[PBEsol on HSE06 geometries] GaN, Cr substituting for Ga (CrGa), charge 0, spin 3/2, about C1 symmetry, nucleus: Ga with 4 N at 1.94 to 1.96 Å, 3.16 Å from the atom with the most spin: e²qQ/h for ⁶⁹Ga = 6.13 MHz, spin density integrated over the atom's Voronoi cell = 0.007 electrons
[PBEsol] Σ39 (752)[-111] symmetric tilt grain boundary in diamond-cubic Si (remark: from thin grains and few k-points, so it can be tenths of an eV off): highest occupied state energy referenced to the bulk valence-band maximum = -0.06 eV, energy of the lowest empty state relative to the bulk conduction-band edge = 0.20 eV
[r²SCAN+rVV10] amorphous Al₂O₃ with 7.2 OH/nm², reaction O-[C4H12NSi]* + AlMe3 → O-AlMe2* + [C4H12NSi]Me (AlMe3 = trimethylaluminium) at a full inhibitor layer of bis(dimethylamino)dimethylsilane (bound by SiMe2(NMe2)2 + H* → SiC4H12N* + C2H7N; 1.8 per nm²), less one molecule per cell,, slab cell with a surface area of 1.11 nm² (remark: not checked against measurements; from a constrained structure, not a true saddle; one patch of a glass that a learned potential made; other bonds change too; the slab has a lower form): TS energy relative to separated reactants = -0.45 eV, surface reaction barrier starting from the adsorbed state = 1.36 eV
[CCSD(T)//ωB97X-D3(BJ)] gaseous SeH(SMe), name: hydrido(methanethiolato)selenium (remark: not checked against measurements): ionization energy without geometry relaxation = 9.22 eV, AIE = 8.36 eV, adiabatic electron affinity = 0.63 eV, vertical detachment energy of the anion = 1.76 eV
[rev-vdW-DF2//r²SCAN+rVV10] Ta(NMe2)5 adsorbed on amorphous SiO2 with 4.1 OH per nm², molecular adsorbate, areal density 0.69 nm⁻² (remark: the same calculation in r2SCAN+rVV10 missed its lab check; one small patch, and a learned potential made the glass; the surface is metastable, as it has a lower form; at best metastable, as a reacted form is lower in r2SCAN+rVV10): energy of adsorption, negative when adsorption is favorable = -1.05 eV
[rev-vdW-DF2] an adlayer of atomic Al on Ru(10-15), 1.35 nm² cell (remark: not checked against measurements; lies above a mixture of thinner and denser layers in rev-vdW-DF2): mean energy of formation per adsorbate from Al(s) at 8.9 per nm² = -1.62 eV
[scalar-relativistic PBE0] pair of neutral As and I atoms in vacuum, most stable electronic state found, E = 0 for the dissociated atoms (remark: not checked against measurements): energy relative to the separated atoms at R = 0.7 Å = 855.0 eV, energy relative to the separated atoms at R = 0.8 Å = 520.7 eV, energy relative to the separated atoms at R = 0.9 Å = 320.6 eV, energy relative to the separated atoms at R = 1 Å = 203.5 eV, energy relative to the separated atoms at R = 1.1 Å = 133.4 eV, energy relative to the separated atoms at R = 1.2 Å = 89.21 eV
[optB88-vdW//rev-vdW-DF2] the reaction CH3CH2OH* → CH3CHOH* + H* on Ir(111) (remark: not checked against measurements): ΔE of reaction with adsorbates at infinite separation = -0.18 eV
[HSE06] alpha-Si₃N₄ [P31c], Pb substituting for Si (PbSi), at the 6c position, 4 × N at ⟨d⟩ = 1.74 Å, Δμ = 0 for every species exchanged, relative to its elemental phase (remark: not checked against measurements): defect formation energy with E_F halfway between the VBM and CBM = 7.11 eV, defect charge state q (E_F at midgap) = 0.00 e, formation energy at the VBM for charge state 0 = 7.11 eV, formation energy at the VBM for charge state -2 = 13.83 eV
[HSE06 ΔSCF on r²SCAN+rVV10 geometries] clean monoclinic HfO₂(1̄11) surface, C atom (bonded to H and 2 C, and to Hf of the surface) of intact adsorbed acetylacetone (enol), at a coverage of 0.76/nm² (remark: its lab check passed, but had no case like this; at best metastable, as a reacted form is lower): E_B(C 1s) (adsorbate-free surface E_vac = 0, calibrated to one experimental line) = 289.43 eV
[r²SCAN] P at the Σ19 (116)[1-10] symmetric tilt grain boundary in bcc Mo, substituting for Mo, 1.63 solute atoms per nm²: closest P-Mo approach = 2.47 Å, Bader charge of the P solute = -1.20 e, increase in normal expansion over the pure, solute-free grain boundary = -0.15 Å
[HSE06 on r²SCAN geometries] a-In-Zn-O (cation ratio In:Zn = 1:3), O atom (bonded to 1 In and 3 Zn; 3.89 Å from the defect) at interstitial H (charge +1; as a hydroxyl; nearest metals Zn at 2.5 Å, In at 2.6 Å, Zn at 2.6 Å, Zn at 2.6 Å and Zn at 2.6 Å) (remark: such values missed their lab check; a learned potential made the glass): C_Q(¹⁷O) = 3.29 MHz
[BEEF-vdW + harmonic transition-state theory on rescaled rev-vdW-DF2 geometries and vibrations] inward diffusion of O at the Rh(110) surface, 1.6 O atoms/nm², from its most stable site up to 2.15 Å deep to that 2.15 to 4.3 Å deep: base-10 logarithm of the rate constant in s⁻¹ at 200 °C = 0.4, base-10 logarithm of the rate constant in s⁻¹ at 300 °C = 2.6, base-10 logarithm of the rate constant in s⁻¹ at 400 °C = 4.2
[rev-vdW-DF2] clean (100) facet of TiN, ordered monolayer of the phosphonic acid C12H27O3P (R-PO(OH)2 → RPO3* + H2, R = dodecyl), molecular coverage 4.48 nm⁻², 2 per periodic cell (remark: not checked against measurements): energy change per molecule on reaction of the gas with the uncoated surface (negative if energy is released) = -3.44 eV, monolayer formation energy per unit area from the uncoated surface and the gas (negative if favourable) = -15.4 eV/nm², substrate work function before coating = 3.19 eV
[HSE06] 4H-SiC, Mn substituting for Si (MnSi), 4H polytype, charge +1, spin 1, on the hexagonal site of Si, about C3v symmetry, nucleus: Si with 4 C at 1.88 to 1.90 Å, 3.1 Å from the atom with the most spin, mean of 9 alike (remark: may be spin-contaminated; the isotropic part lacks core polarization): ²⁹Si principal hyperfine coupling constant (smallest in magnitude) = -13.2 MHz, ²⁹Si principal hyperfine coupling constant (intermediate in magnitude) = -13.7 MHz, largest-magnitude principal component of A(²⁹Si) = -16.7 MHz
[LAK on r²SCAN geometries] InGaZnO₄ in the amorphous state, O atom (bonded to 1 In, 1 Ga and 1 Zn at 1.80 to 2.06 Å), defect-free quenched configuration #3 (remark: such values missed their lab check; a learned potential made the glass): C_Q(¹⁷O) = 5.16 MHz
[ωB97M-V//ωB97X-D3(BJ)] gaseous Zr(CH2SiMe3)Cl3, name: trichloro(trimethylsilylmethyl)zirconium: Zr 4d character of the excess-electron orbital in the relaxed anion = 74 %, Cl 3p character of the excess-electron orbital in the relaxed anion = 10 %, Zr 5s character of the excess-electron orbital in the relaxed anion = 7 %, fraction of the relaxed anion's excess-electron orbital outside the occupied free-atom shells = 7 %, r_rms (added-electron orbital, anion at its optimized geometry) = 1.7 Å
[r²SCAN] self-trapped holes (peroxide, charge state +2) in amorphous In-Zn-O (In:Zn = 1:1), in a few-Å radius around an O site at the VB edge, original nearest neighbors Zn 1.90 Å, Zn 1.92 Å, In 2.13 Å (remark: a learned potential made the glass; not checked against measurements, and a related check on crystals missed; a single hole may be bound too weakly; one site in one model; includes a lasting rearrangement of the glass; the holes would rather be in the valence band): transition level ε(+/2+) measured down from the CBM = 1.17 eV, transition level ε(+/2+) measured from the VBM = -0.30 eV
[r²SCAN] Pt [Fm3̄m], B–vacancy complex, B adjacent to 5 Pt (remark: run without spin, though r2SCAN would give the crystal moments; rough, from a coarse k-mesh): V_rel = 1.9 Å^3
[r²SCAN on r²SCAN+rVV10 geometries] free-standing (001) slab of polar orthorhombic (Pca21) Hf₀.₅Zr₀.₅O₂ with 2 cation layers, polar axis along c, alternating Hf and Zr planes, 2 H₂O adsorbed on each surface and 1 H⁺ transferred from the positive to the negative surface per 26 Å² cell (remark: not checked against measurements; rough, as the bare film leaves this phase): H₂O uptake energy per cell with respect to the clean slab (negative values favor uptake) = -5.266 eV
[RPBE//rev-vdW-DF2] (211) AlNi surface [Pm3̄m] (remark: not checked against measurements): surface formation energy = 1.8 J m-2
[r²SCAN+rVV10] GeSe₂ in the amorphous state, reaction Se-Se + HF → Se-F + H-Se of one molecule with one Se-Se bond, at one 2.41 Å bond picked for a low transition state and for a low product, with the attacked Se bonded to 1 Ge and 1 Se, and the leaving Se to 1 Ge and 1 Se at an angle of 86° to the bond, before the molecule comes (remark: a learned potential made the glass): net atomic charge on the attacked Se (Bader) = -0.24 e, Bader charge on the leaving Se atom = -0.33 e
[r²SCAN] Mo dissolved interstitially in low-k organosilicate glass (SiCOH) with two CH3 groups for every three Si, charge state +1, averaged over cells (remark: not checked against measurements; the glass is a bond-switching model; a lower path may be missing; a saddle is unconfirmed): migration energy barrier to a distance of 10 Å, referenced to the lowest site = 2.04 eV
[r²SCAN] CdTi₂C MAX phase: a = 3.087 Å, lattice parameter c = 14.460 Å; vs experimental value: a = 3.1, c = 14.41 Å (MAX phase)
[r²SCAN+rVV10//rev-vdW-DF2] dissociation of adsorbed C₂H₄ into 2 adsorbed CH₂ on Si-terminated IrSi(011) (lattice parameters b < a < c) (remark: not checked against measurements): ΔE of reaction with adsorbates at infinite separation = 0.03 eV
[rev-vdW-DF2//r²SCAN+rVV10] Cu(111) (clean surface), 1-octanethiol adsorbed, slab cell with a surface area of 1.48 nm² (remark: this method missed its lab check on desorption): non-dissociative adsorption energy (negative if bound) = -1.28 eV
[ωB97X-D3(BJ)] initial complex formed between RhCl(CO)₂ and CH₃CH₂I in the gas phase before the oxidative-addition step that yields Rh(C₂H₅)ClI(CO)₂, spin-zero state: length of the C–I bond that is cleaved in the reaction = 2.13 Å, carbon-iodine bond order from Mayer analysis for the bond that the reaction breaks = 1.00, rhodium–carbon distance for the bond that the reaction forms = 3.80 Å, Mayer bond order (MBO) of the Rh–C bond created during the reaction = 0.00, rhodium–iodine distance for the bond that the reaction forms = 2.66 Å, Mayer bond order (MBO) of the Rh–I bond created during the reaction = 0.52
[LAK on r²SCAN geometries] a-In-Zn-O (cation ratio In:Zn = 1:5), O atom (bonded to 1 In and 3 Zn; 2.86 Å from the defect) at an O vacancy holding one H (charge +1; as H on metal; the missing O was bonded to 4 Zn; nearest metals Zn at 2.0 Å, Zn at 2.1 Å, Zn at 2.2 Å, Zn at 2.6 Å and Zn at 3.6 Å) (remark: such values missed their lab check; a learned potential made the glass; includes a lasting rearrangement of the glass): C_Q(¹⁷O) = -2.15 MHz
[r²SCAN+rVV10] single Ru atom adsorbed on a suspended h-BN monolayer (remark: such values missed their lab check): transition level ε(0/+) measured from the VBM = 0.66 eV, (+1/0) charge transition level relative to the vacuum level = -5.39 eV, transition level ε(-/0) measured from the VBM = 4.10 eV, (0/-1) charge transition level relative to the vacuum level = -1.94 eV
[PBEsol] orthorhombic NiSi [Pnma], diffusion of Ni-site Mn via Ni vacancies, path: the lowest for long-range travel (remark: a rival form or path lies close; not checked against measurements): lowest principal component of the activation elastic dipole tensor, transition state minus the orientation average of the ground state (positive if the crystal expands) = 0.2 eV, second-largest eigenvalue of the migration dipole tensor P_sad − ⟨P_gs⟩, ground state averaged over its orientations, positive sign for dilation = 5.2 eV, largest principal value of the saddle-point elastic dipole tensor relative to the orientationally averaged ground-state dipole tensor (positive for lattice expansion) = 7.1 eV
[r²SCAN] TaN [P-6m2], WC-type structure, under a constant hydrostatic pressure of 4 GPa, in shear on (0001) along [1-100], other stresses relaxed, stress and strain counted from the hydrostatic state: ΔH_strain at 17.5% shear strain = 222.5 meV/atom, ΔH_strain at 19.2% shear strain = 255.4 meV/atom, ΔH_strain at 21% shear strain = 286.6 meV/atom
[r²SCAN] NiSi₂ [Fm3̄m], unsupported nanowire of diameter 1.97 nm with its axis along [110], made, wire stoichiometry Ni₃₀Si₅₉, 89 atoms in the 1D unit cell (remark: this method missed its lab check on elements' work functions): electron work function = 4.59 eV